First-principles data

Fr₂Li₃I₂Br₃ [C2/m] / HSE06 (remark: doubtful: it includes the strain energy of another functional's geometry) / energy of mixing from Fr2Li3I5 and Fr2Li3Br5 in the C2/m structure 2.361 meV/atom